Calculated properties

titanium disilicide (space group Cmcm), vacancy-assisted Li migration, replacing silicon, paired with a silicon vacancy, with a < c < b by DFT (r2SCAN) (remark: not checked against measurements) => impurity–vacancy binding energy (positive if attractive) -0.31 eV
Rh(acac)3(ads) → Rh(CH3C(O)CHC(CH2)O)(acac)2(ads) + H(ads) on acac-precovered Rh(211) (1.1 acac/nm²), 1.78 nm² cell, acac: acetylacetonate by r2SCAN+rVV10//rev-vdW-DF2 (remark: the same calculation in rev-vdW-DF2 missed its lab check on clean surfaces' barriers; the barrier may be too high, as the path starts above the reactants' lowest state; the slab's lower magnetic state isn't used) => barrier height from the adsorbed reactant to the transition state 0.46 eV, transition-state destabilisation relative to the clean surface, both energies referenced to the gas (positive = less stable) 0.42 eV
excess Bi atom dissolved in porous OSG (SiCOH) at two methyl groups per three Si, mean over the most stable site of each cell by HSE06 on r2SCAN geometries (remark: not checked against measurements; the glass is a bond-switching model) => transition level ε(2+/1+) measured from the VBM 1.48 eV, transition level ε(1+/0) measured from the VBM 3.01 eV, transition level ε(0/1-) measured from the VBM 5.68 eV
formation of Ti(CH2)Cl3 and CH4 from Ti(CH3)Cl3 and CH3 via gas-phase abstraction by r2SCAN-D4//ωB97X-D3(BJ) (remark: the same calculation in ωB97M-V missed its lab check on transition metals' reaction enthalpies) => enthalpy of reaction at 298 K -21.9 kJ mol⁻¹
amorphous Ga-Zn-O with Ga:Zn = 5:1, Ga atom (bonded to 4 O; 2.98 Å from the defect) at an O vacancy (charge +2; the missing O was bonded to 3 Ga; nearest metals Ga at 1.9 Å, Ga at 2.6 Å, Ga at 2.8 Å, Ga at 3.0 Å and Ga at 3.0 Å) by DFT (r2SCAN) (remark: not checked against measurements; a learned potential made the glass; includes a lasting rearrangement of the glass; without the cell's charged background, about 0.2 eV higher per unit of positive charge; with the core hole its sign may differ) => initial-state Ga 1s core-level shift (CLS) from the mean Ga binding energy in the defect-free film 0.16 eV, initial-state chemical shift of the Ga 1s XPS binding energy from the same atom's defect-free value -0.09 eV
clean InP(111)A-2×2, reaction PH2C(CH3)3(g) → PHC(CH3)3* + H* (dissociative adsorption; PHC(CH3)3 goes to the In atom and H to the P atom) at two bonded surface atoms (bare In and bare P), 1.80 nm² cell by transition-state theory on r2SCAN+rVV10 (remark: this method missed its lab check on barriers) => log10(k/s⁻¹) from the adsorbed state at 400 °C 5.2, log10(k/s⁻¹) from the adsorbed state at 550 °C 6.6, log10(k/s⁻¹) from the adsorbed state at 700 °C 7.6
adsorbate-free Si(111) 2×2 reconstruction with adatoms and rest atoms, etch step COF2(g) → COF (on 1 Si) + F (on 1 Si) (COF2 breaking its C-F bond), 1.54 nm² supercell by r2SCAN+rVV10 => ZPE correction to E_ads before reaction 0.01 eV, change in zero-point energy from the separated reactants to the product -0.01 eV
gaseous Ga(SiH3), name: (silyl)gallium by G0W0@ωB97X-D3(BJ)//ωB97X-D3(BJ) => E_B of occupied level 1 (numbered from the HOMO, degenerate levels grouped) 7.7 eV
O vacancy near the interface of amorphous Al2O3 on cubic bixbyite In2O3(001), 4.1 Å into the amorphous Al2O3 from interface 2, at a site bonded to 3 Al, Fermi level at the VBM of bixbyite In2O3, against O2 molecules by DFT (r2SCAN) (remark: one site in one model; a nearby site is lower; a lower state of another sort isn't counted; not converged with the cell's size; a lower structure may be missing; not checked against measurements) => formation energy, charge state +2 -0.33 eV
attack of aqueous OH⁻ that breaks the Si–Si bond of the Si cluster model SiH3-SiH3, no additional explicit H2O molecules, 1 mol/L etchant, associative route by ωB97M-V/SMD//B3LYP-D4 (remark: this method missed its lab check; the change with temperature is unreliable; the vibrations don't confirm a saddle; with so few waters the barrier may be far off) => Gibbs free energy barrier at 80 °C (largest rise from the reactants or any preceding minimum) 32.9 kJ mol⁻¹, log₁₀(k_TST/s⁻¹) per bond (80 °C, [etchant] = 1 M) 8.0
amorphous Ga-Zn-O with Ga:Zn = 1:2, O atom (bonded to 1 Ga and 2 Zn; 3.00 Å from the defect) at an O vacancy (charge 0; the missing O was bonded to 1 Ga and 2 Zn; nearest metals Zn at 1.3 Å, Ga at 1.6 Å, Zn at 1.7 Å, Zn at 3.4 Å and Ga at 3.5 Å) by HSE06 on r2SCAN geometries (remark: such values missed their lab check; a learned potential made the glass) => ¹⁷O quadrupole coupling constant (C_Q) 5.71 MHz
Co (space group P63/mmc), under a constant hydrostatic pressure of 8 GPa, in shear on (0001) along [1-100], other stresses relaxed, stress and strain counted from the hydrostatic state by DFT-PBEsol => μ_tot per 2-atom cell (shear strain γ = 10.5%) 3.13 μ_B, μ_tot per 2-atom cell (shear strain γ = 14%) 3.18 μ_B
hydrogen interstitial in a-SnO2, mean value over samples by HSE06 (relaxed in HSE06) + transition-state theory with r2SCAN prefactors (remark: a learned potential made the glass; the activation energy is too high, to judge by measurements on In-Ga-Zn oxides) => effective activation energy of defect diffusion, charge state +1, 100 to 400 °C 1.26 eV
aqueous [RhCl3(H2O)3], octahedral, singlet by B3LYP-D4/C-PCM with no outer waters => bond length r(O-H) at the H bearing the most positive charge 0.975 Å, vibrational ZPE 212.0 kJ mol⁻¹, co-ordination number of the rhodium centre 6
bilayer of PtSSe (S-Pt-Se from the bottom) on PtSSe (Se-Pt-S from the bottom) midway between AcB CaB and AcB AbC stacking, stacking order: bottom → top, anions: uppercase by HSE06-D3(BJ) on r2SCAN+rVV10 geometries (remark: not checked against measurements; sensitive to the layer spacing, which this method didn't relax) => energy relative to AcB CaB stacking 41.37 meV per unit cell
gas-phase abstraction Ru(cymene)(chd) + CH3 → Ru(cyclo[CH2CHCHCHCHCH])(cymene) + CH4, chd: 1,3-cyclohexadiene, cymene: p-cymene by transition-state theory with Eckart tunneling on r2SCAN-D4//ωB97X-D3(BJ) (remark: not checked against measurements) => log10 k_HPL at 100 °C (k in cm³/molecule/s) -15.7, log10 k_HPL at 200 °C (k in cm³/molecule/s) -15.3, log10 k_HPL at 300 °C (k in cm³/molecule/s) -15.0, log10 k_HPL at 400 °C (k in cm³/molecule/s) -14.7